When Pb₂PaVO₆ [P2₁/c] is calculated with r2SCAN shifted to the HSE06 gap, the theoretical absorption threshold measured from the band-gap energy is 0.19 eV, the absorption threshold for vertical transitions at α = 10 μm⁻¹ is 3.84 eV, the direct absorption coefficient at 589 nm is 0.00 per μm and the theoretical maximum power conversion efficiency of a 0.5 μm thick solar cell from direct absorption is 7.8 %.
When MnIn₃Cl₅ [I4/mcm] is calculated with r2SCAN+U+rVV10, the me* (DOS) is 1.1 m_0, the electron effective density of states (Nc) at 300 K is 2.8e+19 per cm³, the energy offset of the next same-spin conduction band is 0.58 eV, the hole effective mass is 0.66 m_0, the valence-band density-of-states effective mass is 1.7 m_0 and the effective density of states in the valence band at 300 K is 5.3e+19 per cm³.